Simulation summary

crystal; space group; method; formation enthalpy [eV/atom]; measured
Co6AlGe; P4/mmm; r2SCAN; -0.1; -
BiO3Ti; #62; r2SCAN+U+rVV10; -2.3; -
Cu9Ge; P-1; r2SCAN; 0.0; -
Ag7Sb; #123; r2SCAN+rVV10; 0.0; -
CuMoO4-III; P-1; r2SCAN; -1.7; formation enthalpy = -225 kcal/mol (298 K)
N2O5Zr; #44; r2SCAN+rVV10; -1.3; -
CoCuIn2Se5; #6; r2SCAN+rVV10; -0.5; -
Al2O5Zn2; #26; r2SCAN; -2.6; -